formula, theory, remark, result
monolayer tin monoxide on a titanium(0001) electrode, r2SCAN+rVV10 with HSE06 band edges, "the sheet didn't stay whole; this method failed a lab check: a barrier's change between two contacts, against spectra", electron barrier 1.61 eV; hole barrier 2.38 eV
tin/SiGe(001) stack, r2SCAN with HSE06 band edges, -, electron barrier 0.798 eV; hole barrier 0.236 eV
hexagonal NdGa2(0001) contact to monoclinic lutetium pyrosilicate (010), r2SCAN+rVV10 with HSE06 band edges, this method failed a lab check: a barrier's change between two metals on one substrate; 4f levels left out, electron barrier 1.13 eV; hole barrier 5.59 eV
tetragonal ditungsten boride (101) contact to cubic aluminum antimonide (110), r2SCAN+rVV10 with HSE06 band edges, this method failed a lab check: a barrier's change between two metals on one substrate, electron barrier 0.996 eV; hole barrier 0.558 eV
hexagonal zinc(0001) contact to cubic rubidium telluride (111), r2SCAN+rVV10 with HSE06 band edges, this method failed a lab check: a barrier's change between two metals on one substrate, electron barrier 0.699 eV; hole barrier 1.82 eV
"Fm-3m Al(111) on C2/c Al2Ge2O7(11-1), fit 2", r2SCAN+rVV10 with HSE06 band edges, this method failed a lab check: a barrier's change between two metals on one substrate, electron barrier 0.565 eV; hole barrier 5.09 eV
platinum(111) coating on strontium oxide (001), r2SCAN+rVV10 with HSE06 band edges, -, electron barrier 3.19 eV
hexagonal tungsten carbide (10-10) contact to cubic indium arsenide (110), r2SCAN+rVV10 with HSE06 band edges, this method failed a lab check: a barrier's change between two metals on one substrate, electron barrier -0.529 eV; hole barrier 0.820 eV
hexagonal terbium(10-11) contact to orthorhombic germanium monosulfide (100), r2SCAN+rVV10 with HSE06 band edges, this method failed a lab check: a barrier's change between two metals on one substrate; 4f levels left out, electron barrier 0.567 eV; hole barrier 1.12 eV
Ir(111) on PbWO4(001) (scheelite structure), r2SCAN+rVV10 with HSE06 band edges, -, electron barrier 2.07 eV
cubic gold(100) contact to cubic rubidium calcium fluoride (100), r2SCAN+rVV10 with HSE06 band edges, this method failed a lab check: a barrier's change between two metals on one substrate, electron barrier 4.76 eV; hole barrier 3.95 eV
hexagonal tungsten carbide (10-10) contact to cubic indium antimonide (100), r2SCAN+rVV10 with HSE06 band edges, this method failed a lab check: a barrier's change between two metals on one substrate, electron barrier -0.0561 eV; hole barrier 0.145 eV
"trivanadium silicide/silicon(111) stack, with S segregation", r2SCAN with HSE06 band edges, this method failed a lab check: a barrier's change on adding atoms, electron barrier 0.637 eV; hole barrier 0.482 eV
tetragonal TaNi2(110) contact to rhombohedral zirconium dichloride (0001), r2SCAN+rVV10 with HSE06 band edges, this method failed a lab check: a barrier's change between two metals on one substrate, electron barrier 0.935 eV; hole barrier 0.433 eV
Fm-3m LaSe(100) on P-3m1 SrMg2N2(0001), r2SCAN+rVV10 with HSE06 band edges, this method failed a lab check: a barrier's change between two metals on one substrate, electron barrier 0.412 eV; hole barrier 2.53 eV
cubic titanium nitride (100) contact to orthorhombic SrGd2O4(100), r2SCAN+rVV10 with HSE06 band edges, this method failed a lab check: a barrier's change between two metals on one substrate; 4f levels left out, electron barrier 1.55 eV; hole barrier 3.54 eV